DFT results

crystal & symmetry & expt. & method & formation energy [eV per atom] \\
\hline
rock-salt CsH & Fm-3m & formation enthalpy = -13.48 kcal/mol (298 K, dissociation pressure) & DFT-HSE06 & -0.18 \\